crystal; space group; case; method; remark; result
Mg3Sc4Rh; P4/mmm; (110) surface, 4.6 Å film; PBEsol; -; work function 3.35 eV
VMgN2; No. 166; (10-10) surface, thickness t = 5.8 Å; PBEsol; -; "density of states within about 0.2 eV of the Fermi level 0.243 states/eV per atom; spin polarisation near the Fermi level 15.20 %; largest spin moment on one atom 0.787 μB"
ordered SnSi2.5Ge2.5C; No. 1; -; LDA; -; density of states within about 0.4 eV of the Fermi level 0.119 states/eV per atom
GaFe6V; No. 123; -; r²SCAN; doubtful; "lattice constant a 4.062 Å; lattice constant c 5.880 Å"